DFT results

With PBEsol, we obtain for TiTaAl2 (Pmmm) (at 1.5 GPa) (remark: without LO-TO splitting) a highest-frequency Γ mode without LO–TO splitting of 327 cm-1.
With PBEsol, we obtain for HfCo6Ge3Si3 (P-6m2) (-1.5% uniaxial strain along [11-20]) a near-Fermi-level density of states (DOS, window half-width ≈ 0.4 eV) of 0.670 states/eV per atom, an energy relative to the unstrained structure of 2.858 meV/atom and a σ_uniaxial (tensile > 0) of -4.846 GPa.